Task: estimate the PET-OMat-S (machine-learned potential) result for HfIrSb (#131).
Answer: energy relative to the F-43m order 326.2 meV/atom

Task: estimate the MACE-MPA-0 (machine-learned potential) result for NaSrHfNbO6 (#129).
Answer: energy relative to the F-43m order 14.79 meV/atom

Task: estimate the DFT-r2SCAN result for MgHfPtZn (P42/mmc) (remark: doubtful).
Answer: energy relative to the F-43m order 32.58 meV/atom

Task: estimate the AM05 result for IrRhZnAl (#215) (remark: doubtful: it includes the strain energy of another functional's geometry).
Answer: energy relative to the F-43m order -4.614 meV/atom

Task: estimate the DFT-HSE06 result for MgScRhPt (#129) (remark: doubtful: it includes the strain energy of another functional's geometry).
Answer: energy relative to the F-43m order -8.698 meV/atom

Task: estimate the WC result for CaHF (P4/nmm) (remark: doubtful: it includes the strain energy of another functional's geometry).
Answer: energy relative to the F-43m order -6.432 meV/atom

Task: estimate the DFT-HSE06 result for DyCuPb (#129) (remark: doubtful: it includes the strain energy of another functional's geometry).
Answer: energy relative to the F-43m order -156.3 meV/atom

Q: What does optB86b-vdW give for MgTaRuCu (#93) (remark: doubtful: it includes the strain energy of another functional's geometry)?
A: The energy relative to the F-43m order is -47.23 meV/atom.

Task: estimate the WC result for NaBaCdSb (#129) (remark: doubtful: it includes the strain energy of another functional's geometry).
Answer: energy relative to the F-43m order 147.6 meV/atom

Q: What does SevenNet-l3i5 (machine-learned potential) give for BaSrHgGe (#131)?
A: The energy relative to the F-43m order is 57.19 meV/atom.

Q: What does MACE-MPA-0 (machine-learned potential) give for LiZrCoSi (#131)?
A: The energy relative to the F-43m order is 237.2 meV/atom.

Task: estimate the LAK result for HfRuRhIn (#215) (remark: doubtful: it includes the strain energy of another functional's geometry).
Answer: energy relative to the F-43m order -8.529 meV/atom

Q: What does HSE12 give for MgMnCoPt (#131) (remark: doubtful: it includes the strain energy of another functional's geometry)?
A: The energy relative to the F-43m order is 34.62 meV/atom.

Q: What does DFT-r2SCAN give for KNaMnH6 (#129) (remark: doubtful: it includes the strain energy of another functional's geometry)?
A: The energy relative to the F-43m order is -8.014 meV/atom.

Q: What does DFT (LDA) give for TaCoSi (#111) (remark: doubtful: it includes the strain energy of another functional's geometry)?
A: The energy relative to the F-43m order is 349.6 meV/atom.

Task: estimate the DFT-r2SCAN result for MgScCuZn (#129) (remark: doubtful).
Answer: energy relative to the F-43m order 51.14 meV/atom